First-principles data

[r2SCAN + T-matrix and Boltzmann transport] wurtzite InN (space group P6₃mc), Mg_{In} center, q = -1, n_def = 1 × 10²⁰ cm⁻³, no scattering by free carriers (remark: this method missed its lab check on dopants that give free carriers): mean phonon-defect scattering rate from the mass change alone (0.5 THz) = 0.012 ns⁻¹, mean phonon-defect scattering rate from the mass change alone (1 THz) = 0.18 ns⁻¹, mean phonon-defect scattering rate from the mass change alone (1.5 THz) = 0.85 ns⁻¹, mean phonon-defect scattering rate from the mass change alone (2 THz) = 2.5 ns⁻¹, mean phonon-defect scattering rate from the mass change alone (3 THz) = 20 ns⁻¹, mean phonon-defect scattering rate from the mass change alone (4 THz) = 49 ns⁻¹
[r2SCAN + T-matrix and Boltzmann transport] 3C-SiC (space group F-43m), Cd on C's site, charge +4, no free-carrier scattering, 1e20 defects/cm³ (remark: this method missed its lab check on dopants that give free carriers): mean phonon-defect scattering rate from the mass change alone (2 THz) = 1.1 ns⁻¹, mean phonon-defect scattering rate from the mass change alone (3 THz) = 8.6 ns⁻¹, mean phonon-defect scattering rate from the mass change alone (4 THz) = 62 ns⁻¹, mean phonon-defect scattering rate from the mass change alone (6 THz) = 330 ns⁻¹, mean phonon-defect scattering rate from the mass change alone (8 THz) = 86 ns⁻¹, mean phonon-defect scattering rate from the mass change alone (12 THz) = 72 ns⁻¹